Simulation summary

We ran r²SCAN on a neutral In vacancy in InS (space group Pnnm) (In-rich) and found that its formation energy is 3.92 eV. When a neutral Al vacancy in TcRhAl2 (space group Fm-3m) (Al-rich) is calculated with r²SCAN, the formation energy is 3.16 eV. We ran r²SCAN+rVV10 on a neutral Zn vacancy defect (v$_{Zn}$) in ordered ZnSe$_{0.2}$S$_{0.8}$ (space group R3m, rhombohedral) (Zn-rich) and found that its formation energy is 3.33 eV. We ran r²SCAN+rVV10 on a neutral Sb vacancy defect (v$_{Sb}$) in paracostibite cobalt sulfoantimonide (Sb-rich) and found that its formation energy is 2.78 eV. We ran r²SCAN on a neutral N vacancy defect (v$_{N}$) in Hf$_{5}$C$_{4}$N (space group Immm, orthorhombic) (N-rich) and found that its formation energy is 3.73 eV. We ran r²SCAN on a neutral Mn vacancy defect (v$_{Mn}$) in MnRhAl$_{2}$ (space group I4/mmm, tetragonal) (Mn-rich) and found that its formation energy is 0.12 eV. We ran r²SCAN+rVV10 on a neutral Te vacancy in Ge5As2Te8 (space group P-3m1) (Te-rich) and found that its formation energy is 1.44 eV. When a neutral Hf vacancy in Pt2HfSi (space group Cmcm) (Hf-rich) is calculated with GGA-PBEsol, the formation energy is 3.05 eV.